Computed values

[r²SCAN] amorphous InGaZnO4, 10 O atoms (those within 4 Å of the defect) at interstitial H (charge -1; as H on metal; nearest metals Zn at 1.8 Å, Ga at 1.8 Å, In at 2.1 Å, In at 2.7 Å and Zn at 3.1 Å) (remark: not checked against measurements; a learned potential made the glass; usually not the lowest form at this charge; without the cell's charged background, about 0.2 eV higher per unit of positive charge): mean initial-state O 1s binding-energy shift (relative to the same atoms without the defect) = -0.14 eV